Calculated properties

Q: What does LAK on r²SCAN geometries give for 3C-SiC (F-43m) with Tl on 1.56% of the C sites (7.6×10²⁰ cm⁻³) (periodic array of neutral dopants, at the undoped r2SCAN lattice, no spin-orbit coupling) (remark: not checked against measurements)?
A: The theoretical mean energy of the minority-spin Tl p level in the gap (above the valence band edge) is 1.89 eV, the theoretical bottom of the minority-spin Tl p level in the gap (above the valence band edge) is 1.54 eV, the theoretical top of the minority-spin Tl p level in the gap (above the valence band edge) is 2.19 eV, the filling of the minority-spin Tl p level in the gap is 66 % and the share on Tl of the minority-spin Tl p level in the gap is 31 %.